Compound	System	Theory	Remark	Result
the reaction CH3C(CH2)OH* → CH2C(CH2)OH* + H* on Cu(111)	-	harmonic transition-state theory on RPBE//rev-vdW-DF2	-	log10 of the site-normalized backward rate constant in s⁻¹ at unit coverages, 300 °C 7.5; log10 of the reactive uptake coefficient per gas-surface collision at T = 300 °C -17.4
pristine Ru(0001)	(cyclopentadienyl)tris(dimethylamido)hafnium adsorbed on a full inhibitor layer of acetylacetone (enol) (bound by Hacac → C5H7O2* + ½ H2; 2.5 per nm²), less one molecule per cell,, 1.57 nm² periodic slab model	rev-vdW-DF2//r²SCAN+rVV10	not checked against measurements	adsorption energy for molecular (undissociated) adsorption, negative if favourable -0.94 eV
Cu2O(100) with 5.6 bridging OH per 100 Å² (model for the native oxide on copper)	reaction [C2H5O]* + Ru(tmm)(CO)3 → [C2H5O]Ru(tmm)(CO)2* + CO (Ru(tmm)(CO)3 = tricarbonyl(trimethylenemethane)ruthenium) at a full inhibitor layer of ethanol (bound by EtOH + OH* → C2H5O* + H2O; 5.6 per nm²), less one molecule per cell,, 1.43 nm² periodic slab model	HSE06-D3(BJ)//r²SCAN+rVV10	not checked against measurements; a higher saddle may lie on the way; a surface atom is drawn up, over an unknown barrier; an unconfirmed saddle	TS energy relative to separated reactants 2.81 eV; barrier height measured from the adsorbed state 3.49 eV
amorphous In-Ga-Zn-O (In:Ga:Zn = 5:1:3)	In atom (neighbours O at 2.15, 2.25, 2.31, 2.38 and 2.43 Å; H at 1.85 Å; nearest metal Zn at 2.90 Å; 1.74 Å from the defect) at an O vacancy holding one H (charge -1; as H on metal; the missing O was bonded to 3 In and 1 Zn; nearest metals In at 1.7 Å, Zn at 2.1 Å, In at 2.5 Å, In at 2.6 Å and In at 3.4 Å)	r2SCAN	not checked against measurements; a learned potential made the glass; it may ionize in a larger cell; metals trap two of the electrons, and in HSE06 such forms are almost never as stable as charge +1; without the cell's charged background, about 0.2 eV higher per unit of positive charge; with the core hole its sign may differ	initial-state In 1s core-level binding energy shift relative to the In average in the defect-free film 0.39 eV; initial-state indium 1s core-electron binding energy minus that of the same atom without the defect 0.05 eV
gaseous S(OH)(OiPr)	name: hydroxo(isopropoxo)sulfur	ωB97M-V//ωB97X-D3(BJ)	-	S 3p weight in the excess-electron MO of the rearranged anion 63 %; O 2p weight in the excess-electron MO of the rearranged anion 33 %; RMS radius of the excess-electron orbital in the rearranged anion 1.6 Å
HCOOH adsorbed on bare MgO(100)	coverage 0.71 per nm², reacted: split into CHO2 (on Mg) and H (on O), 1 O-H bond opened	ωB97M-V//r²SCAN+rVV10	other products may be lower	reactive adsorption energy E_ads vs. gas-phase adsorbate (more negative = stronger binding) -1.59 eV
an isolated pair of neutral Si and Cl atoms	lowest electronic state found, relative to the separate atoms	scalar-relativistic ωB97M-V	not checked against measurements	interaction energy at a separation of 0.125 Å 11901.2 eV; interaction energy at a separation of 0.15 Å 8697.5 eV; interaction energy at a separation of 0.2 Å 5034.6 eV; interaction energy at a separation of 0.25 Å 3164.8 eV; interaction energy at a separation of 0.3 Å 2140.5 eV; interaction energy at a separation of 0.35 Å 1545.5 eV
surface reaction AlH3F_ads → AlH3_ads + F_ads on IrAl(110), Al/Ir termination	-	RPBE//rev-vdW-DF2	-	E_TS − E_IS, with the adsorbed reactant as initial state 1.36 eV
amorphous Ta2O5 film surface with an areal OH density of 4.7/nm²	reaction MoCl5 → MoCl4* + Cl* at a full inhibitor layer of ethanol (bound by EtOH + OH* → C2H5O* + H2O; 4.7 per nm²), less one molecule per cell,, 1.27 nm² periodic slab model	HSE06-D3(BJ)//r²SCAN+rVV10	not checked against measurements; one patch of a glass that a learned potential made; other bonds change too; the slab has a lower form	energy change of reaction from isolated reactants to adsorbed products -0.36 eV
Al DB with three N back bonds near the Si3N4/Al0.25Ga0.75N interfaces on the polar faces	0.7 Å into the Al0.25Ga0.75N from interface 1, the metal face, (0001), of Al0.25Ga0.75N against Si3N4, total charge 0, reaction: among the atoms of Al-H + HF, a step that breaks Al-H and N-H and forms H-H	HSE06	one path at one site in one model; not checked against measurements	initial state (IS) energy with the noninteracting neutral passivated defect and HF gas molecule as the reference -0.63 eV; relative energy of the final state (zero = neutral passivated site alone + HF gas) -0.80 eV; asymptotic reaction energy (separated reactants to separated products) -1.71 eV
gas-phase reaction BMe2(acac) → BMe2 + acac	acac: acetylacetonato	PBE0-D3(BJ)	not checked against measurements	enthalpy of bond dissociation at 298 K 536.1 kJ mol⁻¹; reaction entropy ΔS_r (298 K, 1 bar) 229 J/(mol K)
lone tungsten atom on a free-standing one-layer 1H-MoSe2 membrane with a small pore of two neighbouring missing Se columns	-	r²SCAN+rVV10	not checked against measurements; a trap on the path costs more to leave; leaving the opening costs more	E_b for penetration through the sheet, from the landing site 0.79 eV
aqueous conversion of [Zn(C2O4)2(H2O)]²⁻ (trigonal bipyramidal, singlet, ligand bound by 4 carboxyl O) to [Zn(C2O4)2(H2O)2]²⁻ (octahedral, singlet, ligand bound by 4 carboxyl O)	balanced by liquid water; ligand, in any protonation state: oxalate	LC-ωPBE-D3(BJ)/SMD//B3LYP-D4 with no outer waters	not checked against measurements	standard Gibbs energy difference (products − reactants) at 25 °C 11.5 kJ mol⁻¹
clean (110) surface of RuAl	surface Ru atom (bonded to 6 Al and 4 Ru, and to Si and Br of the adsorbate; 0.2 Å above the adsorbate-free surface's top heavy atom) beside reacted SiBr4 (split into BrSi (on Ru), 2 × Br (on Al and Ru) and Br (on Ru)), areal coverage of 1.00 per square nanometer	r²SCAN+rVV10	other products may be lower	smallest bond length d(Ru–Al) 2.57 Å; longest Ru–Al bond length 2.77 Å; min. Ru-Ru bond distance 2.92 Å; maximum bond distance r_max(Ru–Ru) 3.14 Å; d(Ru–Si_ads) 2.30 Å; d(Ru–Br_ads) 2.57 Å
tetragonal (P42/nmc) HfO2 with Sm on 6.25% of the cation sites and compensating vacancies on 1.56% of the O sites	stress-free, one quasi-random Hf30Sm2O63 cell	HSE06 on r²SCAN+rVV10 geometries	not checked against measurements; the tetragonal cell is distorted, and is tetragonal only on average; 4f levels left out	highest occupied state relative to that of the ferroelectric Pca2_1 phase (anion alignment) -0.08 eV; E_CBM − E_CBM(polar Pca21 phase), aligned at the anions 1.1 eV
Ca-doped rock-salt MgO (8 Ca replacing Mg in 16 formula units)	single quasirandom supercell with P1 symmetry at zero stress	r²SCAN+rVV10	not checked against measurements	computed energy gap 4.87 eV